First-principles data

bare Cu(110) surface, ordered monolayer of the thiol C18H38S (R-SH → RS* + ½ H2, R = octadecyl), packing density 5.58 molecules/nm², 1 per supercell
functional: BEEF-vdW on rev-vdW-DF2 geometries
remark: this kind of calculation missed its lab check; without the metal adatoms that real thiolates bind; such changes were mostly too negative; a thicker slab binds a little more weakly
work function shift relative to the uncoated surface: -0.80 eV

bare AlN(10-10), ordered monolayer of the phosphonic acid C12H24F3O3P (R-PO(OH)2 → RPO3H* + H*, R = 12,12,12-trifluorododecyl, H* on a surface anion), 3.24 molecules per nm², 1 per cell
functional: r2SCAN+rVV10 on rev-vdW-DF2 geometries
remark: this kind of calculation missed its lab check; such changes were mostly too negative; protons moved, so the layer isn't quite the equation's product
coating-induced work function change Δφ from the vacuum level shift under flat-band conditions: 1.63 eV

bare Rh(111) surface, ordered monolayer of the alkyne C20H38 (R-C≡CH → RCC* + ½ H2, R = octadecyl), packing density 4.6 molecules/nm², 2 per supercell
functional: rev-vdW-DF2
remark: this kind of calculation missed its lab check; such changes were mostly too negative
work function shift relative to the uncoated surface: -1.46 eV

bare (0001) surface of α-Al2O3, ordered monolayer of the carboxylic acid C8H8O2 (R-COOH → RCOO* + H*, R = benzyl, H* on a surface anion), packing density 5.11 molecules/nm², 2 per supercell
functional: rev-vdW-DF2
remark: this kind of calculation missed its lab check; such changes were mostly too negative; includes a rearrangement of the surface
coating-induced work function change Δφ from the vacuum level shift under flat-band conditions: -0.81 eV

uncoated GaN(10-10) substrate, ordered monolayer of the phosphonic acid C12H11O3P (R-PO(OH)2 → RPO3H* + H*, R = biphenyl-4-yl, H* on a surface anion), packing density 3.04 molecules/nm², 1 per supercell
functional: r2SCAN+rVV10 on rev-vdW-DF2 geometries
remark: this kind of calculation missed its lab check; such changes were mostly too negative; protons moved, so the layer isn't quite the equation's product
coating-induced work function change Δφ from the vacuum level shift under flat-band conditions: 0.89 eV

uncoated RuAl(110) substrate, ordered monolayer of the thiol C11H22S (R-SH → RS* + ½ H2, R = undec-10-enyl), packing density 3.99 molecules/nm², 1 per supercell
functional: BEEF-vdW on rev-vdW-DF2 geometries
remark: this kind of calculation missed its lab check; r2SCAN+rVV10's magnetism here may be an artefact; such changes were mostly too negative
work function shift relative to the uncoated surface: -0.84 eV

bare Pt(111) surface, ordered monolayer of the alcohol C18H38O (R-OH → RO* + ½ H2, R = octadecyl), packing density 5 molecules/nm², 1 per supercell
functional: r2SCAN+rVV10 on rev-vdW-DF2 geometries
remark: this kind of calculation missed its lab check; such changes were mostly too negative
work function shift relative to the uncoated surface: -1.26 eV

uncoated NiAl(110) substrate, ordered monolayer of the phosphonic acid C10H6F17O3P (R-PO(OH)2 → RPO3H* + ½ H2, R = 1H,1H,2H,2H-perfluorodecyl), packing density 3.46 molecules/nm², 2 per supercell
functional: optB88-vdW on rev-vdW-DF2 geometries
remark: this kind of calculation missed its lab check; such changes were mostly too negative; noisy by about 0.05 eV
work function shift relative to the uncoated surface: -0.42 eV

adsorbate-free wurtzite-structure ZnO(10-10), ordered monolayer of the phosphonic acid C12H24F3O3P (R-PO(OH)2 → RPO3H* + H*, R = 12,12,12-trifluorododecyl, H* on a surface anion), packing density 2.98 molecules/nm², 1 per supercell
functional: r2SCAN+rVV10 on rev-vdW-DF2 geometries
remark: this kind of calculation missed its lab check; such changes were mostly too negative
coating-induced work function change Δφ from the vacuum level shift under flat-band conditions: 0.18 eV

bare Ag(111) surface, ordered monolayer of the phosphonic acid C6H6F9O3P (R-PO(OH)2 → RPO3H* + ½ H2, R = 1H,1H,2H,2H-perfluorohexyl), packing density 2.78 molecules/nm², 1 per supercell
functional: r2SCAN+rVV10 on rev-vdW-DF2 geometries
remark: this kind of calculation missed its lab check; such changes were mostly too negative
work function shift relative to the uncoated surface: 1.09 eV

uncoated hexagonal La2O3 (0001), ordered monolayer of the thiol C12H26S (R-SH → RS* + H*, R = dodecyl, H* on a surface anion), packing density 2.99 molecules/nm², 2 per supercell
functional: r2SCAN+rVV10 on rev-vdW-DF2 geometries
remark: this kind of calculation missed its lab check; such changes were mostly too negative; includes a rearrangement of the surface
coating-induced work function change Δφ from the vacuum level shift under flat-band conditions: -0.05 eV

clean rutile SnO2(110), ordered monolayer of the alcohol C12H26O (R-OH → RO* + H*, R = dodecyl, H* on a surface anion), packing density 2.33 molecules/nm², 1 per supercell
functional: rev-vdW-DF2
remark: this kind of calculation missed its lab check; sensitive to the slab's thickness; such changes were mostly too negative
coating-induced work function change Δφ from the vacuum level shift under flat-band conditions: -1.24 eV

bare Al(111), ordered monolayer of the amine C4H11N (R-NH2 → RNH2*, R = butyl), 3.63 molecules per nm², 1 per cell
functional: BEEF-vdW on rev-vdW-DF2 geometries
remark: this kind of calculation missed its lab check; such changes were mostly too negative; a thicker slab binds a little more weakly
work function shift relative to the uncoated surface: -2.40 eV

bare Ti(0001) surface, ordered monolayer of the phosphonic acid C10H6F17O3P (R-PO(OH)2 → RPO3H* + ½ H2, R = 1H,1H,2H,2H-perfluorodecyl), packing density 2.25 molecules/nm², 1 per supercell
functional: rev-vdW-DF2
remark: this kind of calculation missed its lab check; r2SCAN+rVV10's magnetism here may be an artefact; such changes were mostly too negative; without spin, though the layer may be magnetic
work function shift relative to the uncoated surface: -0.82 eV

clean rutile GeO2(110), ordered monolayer of the sulfonic acid C18H38O3S (R-SO3H → RSO3* + H*, R = octadecyl, H* on a surface anion), packing density 4.2 molecules/nm², 3 per supercell
functional: rev-vdW-DF2
remark: this kind of calculation missed its lab check; sensitive to the slab's thickness; such changes were mostly too negative; not every molecule is bonded to the surface; protons moved, so the layer isn't quite the equation's product
coating-induced work function change Δφ from the vacuum level shift under flat-band conditions: -2.21 eV

bare Ni(111) surface, ordered monolayer of the thiol C11H22S (R-SH → RS* + ½ H2, R = undec-10-enyl), packing density 3.85 molecules/nm², 1 per supercell
functional: r2SCAN+rVV10 on rev-vdW-DF2 geometries
remark: this kind of calculation missed its lab check; such changes were mostly too negative
work function shift relative to the uncoated surface: -1.02 eV